Computed values

vacuum-separated HfO2 (110) slab containing 8 cation planes and constructed from the non-centrosymmetric orthorhombic structure (space group Pca2_1), polar axis along c, 4 H2O adsorbed on each surface per 36 Å² cell; r2SCAN+rVV10 (remark: the same calculation in HSE06 missed its lab check; some molecules are loosely bound and turn easily; sensitive to the arrangement of H; the k-mesh can miss a band edge); IE from the bulk valence band edge (two-face mean) 6.76 eV